PBE0-D3(BJ) gives gaseous PMe2(SiMe3) a dipole moment of 1.37 D, an orbital energy of the HOMO of -6.09 eV, a computed energy difference between the LUMO and the HOMO of 5.81 eV, an E_ZPVE of 491.1 kJ/mol, a standard molar entropy at 298 K of 453 J/(mol K) and a harmonic frequency of the strongest IR band of 856 cm⁻¹.
PBE0-D3(BJ) gives gaseous TaCl4(NHtBu) a dipole moment of 4.09 D, an orbital energy of the HOMO of -8.24 eV, a computed energy difference between the LUMO and the HOMO of 5.06 eV, an E_ZPVE of 376.0 kJ/mol, a standard molar entropy at 298 K of 523 J/(mol K) and a harmonic frequency of the strongest IR band of 357 cm⁻¹.
ωB97M-V without VV10//ωB97X-D3(BJ) predicts that gaseous TiCl2(NH2) (name: amidodichlorotitanium) has a dipole moment of 2.84 D.
scalar-relativistic r2SCAN gives an isolated pair of neutral Cr and In atoms (lowest electronic state found, positive if the In end is positive) a dipole at 0.6 Å internuclear separation of 0.10 D, a dipole at 0.7 Å internuclear separation of -2.33 D, a dipole at 0.8 Å internuclear separation of -2.41 D, a dipole at 0.9 Å internuclear separation of -2.90 D, a dipole at 1 Å internuclear separation of 0.24 D and a dipole at 1.1 Å internuclear separation of -0.80 D.
scalar-relativistic r2SCAN predicts that an isolated pair of neutral Ar and Co atoms (lowest electronic state found, positive if the Co end is positive) has a dipole at 1.1 Å internuclear separation of 1.75 D, a dipole at 1.2 Å internuclear separation of 1.65 D, a dipole at 1.3 Å internuclear separation of 1.65 D, a dipole at 1.4 Å internuclear separation of 1.21 D, a dipole at 1.5 Å internuclear separation of 0.66 D and a dipole at 1.6 Å internuclear separation of -0.03 D.
ωB97X-D3(BJ) predicts that gaseous RuH(cymene)(SiH3) (cymene: p-cymene) has a dipole moment of 3.24 D.
PBE0-D3(BJ) gives gaseous NbF4(OH) a dipole moment of 2.08 D, an orbital energy of the HOMO of -11.14 eV, a computed energy difference between the LUMO and the HOMO of 8.00 eV, an E_ZPVE of 58.4 kJ/mol, a standard molar entropy at 298 K of 367 J/(mol K) and a harmonic frequency of the strongest IR band of 695 cm⁻¹.
ωB97X-D3(BJ) predicts that gaseous Co(SiH3)(acac) (acac: acetylacetonate) has a dipole moment of 5.49 D.